Simulation summary

formula; symmetry; method; lattice constant a [Å]; lattice constant b [Å]; lattice constant c [Å]; β of the conventional cell [°]
monoclinic Rb₂Ti₃CrO₉; C2/m, monoclinic; PBE+U; 19.55; 3.818; 12.12; 107.2